{"formula": "As6Ba2Cu7O24", "sg": "#2", "xc": "Boltzmann equation in r2SCAN+U", "share of the lattice thermal conductivity that is tunnelling between modes at 300 K by the Boltzmann equation in r2SCAN+U [%]": 23.24, "mean width of the phonons, as a share of their frequency, in r2SCAN+U at 300 K [%]": 2.7}
{"formula": "O8V3Zn", "sg": "#45", "xc": "Boltzmann equation in r2SCAN+U", "share of the lattice thermal conductivity that is tunnelling between modes at 300 K by the Boltzmann equation in r2SCAN+U [%]": 32.87, "mean width of the phonons, as a share of their frequency, in r2SCAN+U at 300 K [%]": 2.8}
{"formula": "FeO6Sr2U", "sg": "#14", "xc": "Boltzmann equation in r2SCAN+U", "share of the lattice thermal conductivity that is tunnelling between modes at 300 K by the Boltzmann equation in r2SCAN+U [%]": 14.29, "mean width of the phonons, as a share of their frequency, in r2SCAN+U at 300 K [%]": 3.2}
{"formula": "schafarzikite-type NiO4Sb2", "xc": "Boltzmann equation in r2SCAN+U", "share of the lattice thermal conductivity that is tunnelling between modes at 300 K by the Boltzmann equation in r2SCAN+U [%]": 9.64, "mean width of the phonons, as a share of their frequency, in r2SCAN+U at 300 K [%]": 2.0}